Computed values

| compound | system | functional | remark | result |
|---|---|---|---|---|
| magnesium substituting for gallium at the Au(001)/GaAs(001) interface | 1.56×10¹⁴ per cm² | HSE | an idealized interface; the same calculation in r2SCAN failed its lab check on Si and Ge | segregation energy from bulk GaAs -1.10 eV |
| Be in place of Ge or Si at the interface of Si0.5Ge0.5 on Si(110) | 1.19×10¹⁴ per cm² | r²SCAN | the alloy is an ordered stand-in | interfacial segregation energy (Si bulk reference) -0.58 eV; segregation energy from bulk Si₀.₅Ge₀.₅ 0.08 eV; partition energy ΔE_part (Si₀.₅Ge₀.₅ − Si) -0.66 eV |
| oxygen on an interstitial interface site of a PtSi(110) film on Si(111) | 1.3×10¹⁴ per cm² | HSE | another sort of site lies lower; a lone dopant may differ; an idealized interface; the same calculation in r2SCAN failed its lab check | interfacial segregation energy (Si bulk reference) -1.02 eV; segregation energy from bulk PtSi -3.18 eV; partition energy ΔE_part (PtSi − Si) 2.16 eV; change in n-type Schottky barrier height (doped − undoped) -0.08 eV |
| substitutional Sn on the Ga or In site at the In₀.₂₅Ga₀.₇₅As/GaAs(001) heterointerface | 1.56×10¹⁴ per cm² | r²SCAN | - | segregation energy from bulk GaAs -0.09 eV; segregation energy from bulk In₀.₂₅Ga₀.₇₅As 0.07 eV; dopant energy in bulk In₀.₂₅Ga₀.₇₅As relative to bulk GaAs -0.15 eV |